First-principles data

Crystal	Space group	Method	Result
TaHfB₃	#63	r²SCAN	mass per unit volume 12.51 g cm⁻³; E_hull (compound itself excluded from the hull) 18 meV atom⁻¹; cohesive energy (E_coh) 7.55 eV/atom; electronic density of states at the Fermi level N(E_F) 0.14 per eV per atom
Ba3Rh(CN)3	P63/m	r²SCAN	mass per unit volume 4.55 g cm⁻³; E_hull (compound itself excluded from the hull) -94 meV atom⁻¹; cohesive energy (E_coh) 5.61 eV/atom